Computed values

Compound; Space group; Functional; Result
Li2O2; P-6m2; r2SCAN; "maximum longitudinal piezoelectric coefficient e_33* 0.74 C/m²; effective d_33 along the optimum direction 6.8 pC/N; maximum shear piezoelectric coefficient d 13.5 pC/N; unsigned hydrostatic piezo coefficient d_h 0.0 pC/N; maximum longitudinal piezoelectric voltage coefficient 87.7 mV m/N; highest thickness coupling coefficient k_t² 4.5 %"
La3N3O2Si; Fmm2; r2SCAN; "maximum longitudinal piezoelectric coefficient e_33* 2.27 C/m²; effective d_33 along the optimum direction 10.1 pC/N; maximum shear piezoelectric coefficient d 19.4 pC/N; unsigned hydrostatic piezo coefficient d_h 9.1 pC/N; maximum longitudinal piezoelectric voltage coefficient 22.8 mV m/N; highest thickness coupling coefficient k_t² 4.6 %"
C12H24Br2CaN6O7; C2; r2SCAN+rVV10 and r2SCAN; "maximum longitudinal piezoelectric coefficient e_33* 0.15 C/m²; maximum effective transverse piezoelectric stress constant of a clamped thin film 0.23 C/m²; maximum energy harvesting figure of merit 1.1 GPa"
Cu2ZnSiTe2Se2; C2; r2SCAN; "maximum longitudinal piezoelectric coefficient e_33* 0.09 C/m²; effective d_33 along the optimum direction 1.0 pC/N; maximum shear piezoelectric coefficient d 1.8 pC/N; unsigned hydrostatic piezo coefficient d_h 0.4 pC/N; maximum longitudinal piezoelectric voltage coefficient 9.6 mV m/N; highest thickness coupling coefficient k_t² 0.1 %"
CrZrNbO6; P42nm; r2SCAN+U and HSE06; "maximum longitudinal piezoelectric coefficient e_33* 0.62 C/m²; effective d_33 along the optimum direction 2.0 pC/N; maximum shear piezoelectric coefficient d 3.9 pC/N; unsigned hydrostatic piezo coefficient d_h 2.4 pC/N; maximum longitudinal piezoelectric voltage coefficient 6.9 mV m/N; highest thickness coupling coefficient k_t² 0.4 %"
BaSb; P-62m; r2SCAN+rVV10 and r2SCAN; "maximum longitudinal piezoelectric coefficient e_33* 0.04 C/m²; effective d_33 along the optimum direction 1.5 pC/N; maximum shear piezoelectric coefficient d 3.0 pC/N; unsigned hydrostatic piezo coefficient d_h 0.0 pC/N; maximum longitudinal piezoelectric voltage coefficient 17.0 mV m/N; highest thickness coupling coefficient k_t² 0.0 %"
CdZnGe2As4; I-4; r2SCAN; "maximum longitudinal piezoelectric coefficient e_33* 0.10 C/m²; effective d_33 along the optimum direction 1.1 pC/N; maximum shear piezoelectric coefficient d 4.4 pC/N; unsigned hydrostatic piezo coefficient d_h 0.0 pC/N; maximum longitudinal piezoelectric voltage coefficient 7.6 mV m/N; highest thickness coupling coefficient k_t² 0.1 %"
In2S3; Imm2; r2SCAN+rVV10 and r2SCAN; "maximum longitudinal piezoelectric coefficient e_33* 0.34 C/m²; effective d_33 along the optimum direction 8.5 pC/N; maximum shear piezoelectric coefficient d 18.5 pC/N; unsigned hydrostatic piezo coefficient d_h 0.5 pC/N; maximum longitudinal piezoelectric voltage coefficient 108 mV m/N; highest thickness coupling coefficient k_t² 2.8 %"
Ag2HgSe2SiTe2; C2; r2SCAN+rVV10 and r2SCAN; "maximum longitudinal piezoelectric coefficient e_33* 0.48 C/m²; effective d_33 along the optimum direction 27.6 pC/N; maximum longitudinal piezoelectric voltage coefficient 155 mV m/N; highest thickness coupling coefficient k_t² 3.2 %; maximum effective transverse piezoelectric stress constant of a clamped thin film 0.84 C/m²; maximum energy harvesting figure of merit 4.4 GPa"
Bi2FePtZr2; I-42d; r2SCAN; "maximum longitudinal piezoelectric coefficient e_33* 1.14 C/m²; effective d_33 along the optimum direction 11.9 pC/N; maximum shear piezoelectric coefficient d 32.6 pC/N; unsigned hydrostatic piezo coefficient d_h 0.0 pC/N; maximum longitudinal piezoelectric voltage coefficient 38.8 mV m/N; highest thickness coupling coefficient k_t² 2.2 %"
BiFMgO2; P4mm; r2SCAN; "maximum longitudinal piezoelectric coefficient e_33* 1.19 C/m²; effective d_33 along the optimum direction 26.8 pC/N; maximum shear piezoelectric coefficient d 50.8 pC/N; unsigned hydrostatic piezo coefficient d_h 18.5 pC/N; maximum longitudinal piezoelectric voltage coefficient 372 mV m/N; highest thickness coupling coefficient k_t² 31.5 %"
Hg2ZnS3; Cmc21; r2SCAN; "maximum longitudinal piezoelectric coefficient e_33* 0.53 C/m²; effective d_33 along the optimum direction 9.1 pC/N; maximum shear piezoelectric coefficient d 17.8 pC/N; unsigned hydrostatic piezo coefficient d_h 1.1 pC/N; maximum longitudinal piezoelectric voltage coefficient 59.1 mV m/N; highest thickness coupling coefficient k_t² 1.8 %"
P4Sr3; Fdd2; r2SCAN+rVV10 and r2SCAN; "maximum longitudinal piezoelectric coefficient e_33* 0.21 C/m²; effective d_33 along the optimum direction 2.2 pC/N; maximum shear piezoelectric coefficient d 2.3 pC/N; unsigned hydrostatic piezo coefficient d_h 2.4 pC/N; maximum longitudinal piezoelectric voltage coefficient 20.3 mV m/N; highest thickness coupling coefficient k_t² 0.4 %"
Bi2Ni4Sb2Ti3; I-42m; r2SCAN; "maximum longitudinal piezoelectric coefficient e_33* 0.54 C/m²; effective d_33 along the optimum direction 4.3 pC/N; maximum shear piezoelectric coefficient d 7.6 pC/N; unsigned hydrostatic piezo coefficient d_h 0.0 pC/N; maximum longitudinal piezoelectric voltage coefficient 17.9 mV m/N; highest thickness coupling coefficient k_t² 0.6 %"
BiCu2O2Se2Y; P4mm; r2SCAN; "maximum longitudinal piezoelectric coefficient e_33* 0.57 C/m²; effective d_33 along the optimum direction 11.0 pC/N; maximum shear piezoelectric coefficient d 28.6 pC/N; unsigned hydrostatic piezo coefficient d_h 0.4 pC/N; maximum longitudinal piezoelectric voltage coefficient 32.7 mV m/N; highest thickness coupling coefficient k_t² 0.7 %"
Al4O7Sn; Pmn21; r2SCAN; "maximum longitudinal piezoelectric coefficient e_33* 1.02 C/m²; effective d_33 along the optimum direction 11.2 pC/N; maximum shear piezoelectric coefficient d 8.1 pC/N; unsigned hydrostatic piezo coefficient d_h 11.5 pC/N; maximum longitudinal piezoelectric voltage coefficient 181 mV m/N; highest thickness coupling coefficient k_t² 18.5 %"